Task: estimate the r2SCAN meta-GGA result for intermetallic CaAl<sub>3</sub> (Cmcm).
Answer: energy of formation -0.20 eV per atom

Q: What does r2SCAN meta-GGA give for PdAl<sub>2</sub>O<sub>4</sub>H (P6<sub>3</sub>/mmc)?
A: The energy of formation is -2.34 eV per atom.

Task: estimate the revTPSS result for yttrium hafnium sulfide (YHf<sub>5</sub>S<sub>8</sub>) (Cm).
Answer: energy of formation -1.65 eV per atom

Q: What does r2SCANh give for lutetium(III) selenide (R-3c)?
A: The energy of formation is -2.12 eV per atom.

Task: estimate the r2SCAN meta-GGA result for NbCo4Sb2Te2 (P42/m).
Answer: energy of formation -0.07 eV per atom

Q: What does HSE06 hybrid DFT give for germanium(IV) sulfate (P2<sub>1</sub>/c)?
A: The energy of formation is -1.30 eV per atom.

Q: What does r2SCAN meta-GGA give for La2FeB10 (Pbam)?
A: The energy of formation is -0.58 eV per atom.

Q: What does r2SCAN meta-GGA give for TaCu<sub>3</sub>Po<sub>4</sub> (P-43m)?
A: The energy of formation is -0.07 eV per atom.

Q: What does r2SCAN+U give for Mg35Mn4GeO40 (Cm)?
A: The energy of formation is -2.86 eV per atom.

Task: estimate the r2SCAN+rVV10 result for zirconium selenide (Zr<sub>2</sub>Se) (P4/nmm).
Answer: energy of formation -1.01 eV per atom

Experimentally, Sm2O3 (Ia-3) has a formation enthalpy of -1827.4 kJ/mol (cubic, 298 K).
Task: estimate the GGA-PBEsol result for samaria (Ia-3).
Answer: energy of formation -3.48 eV per atom

Q: What does r2SCAN+rVV10 give for lanthanum bismuth selenide (LaBi<sub>7</sub>Se<sub>12</sub>) (P2<sub>1</sub>/m)?
A: The energy of formation is -0.66 eV per atom.

Task: estimate the r2SCAN meta-GGA result for Zr14O3N13 (Pm).
Answer: energy of formation -2.13 eV per atom

In the lab, Pb2O3 (P21/c) shows a formation enthalpy of -491.7 kJ/mol (298 K).
Task: estimate the HSE06 hybrid DFT result for lead sesquioxide (R-3).
Answer: energy of formation -0.88 eV per atom

Q: What does r2SCAN meta-GGA give for iron nickel indium nitride (Fe<sub>3</sub>Ni<sub>3</sub>In<sub>2</sub>N<sub>2</sub>) (R-3m)?
A: The energy of formation is -0.08 eV per atom.

Q: What does r2SCAN+rVV10 give for cesium palladium antimonide (Cs<sub>2</sub>PdSb<sub>2</sub>) (Cmcm)?
A: The energy of formation is -0.46 eV per atom.

Task: estimate the r2SCAN+rVV10 result for intermetallic Mg<sub>5</sub>InBi<sub>4</sub> (P-3m1).
Answer: energy of formation -0.23 eV per atom

Q: What does r2SCAN meta-GGA give for yttrium hafnium tantalum nitride (YHf<sub>4</sub>Ta<sub>4</sub>N<sub>10</sub>) (P2/m)?
A: The energy of formation is -1.55 eV per atom.

Task: estimate the r2SCAN+rVV10 result for lead scandium selenide (PbSc<sub>2</sub>Se<sub>4</sub>) (Pnma).
Answer: energy of formation -1.60 eV per atom

Task: estimate the r2SCAN meta-GGA result for Nd6Y6B5I49 (C2).
Answer: energy of formation -1.21 eV per atom

Task: estimate the HSEsol result for K40Cu7AsO16Se8 (P1).
Answer: energy of formation -1.15 eV per atom

Q: What does r2SCAN+rVV10 give for cesium monosilicide (C2/c)?
A: The energy of formation is -0.18 eV per atom.

Q: What does r2SCAN meta-GGA give for Nb<sub>3</sub>VCo<sub>2</sub>Ni<sub>2</sub>Sn<sub>4</sub> (Cmm2)?
A: The energy of formation is -0.23 eV per atom.

Task: estimate the r2SCAN+rVV10 result for Zn2SbI (I-42d).
Answer: energy of formation -0.24 eV per atom